First-principles data

At the rVV10 level, ReMn<sub>3</sub>Ca<sub>2</sub>O<sub>16</sub> (Cm, no. 8) (remark: doubtful) shows a direction-averaged hole mass m<sub>h</sub> (harmonic mean) of 4.607 m_0. According to HSE06+D3, SnPtO4 (C2/m) (remark: doubtful) has a direction-averaged hole mass m<sub>h</sub> (harmonic mean) of 2.657 m_0.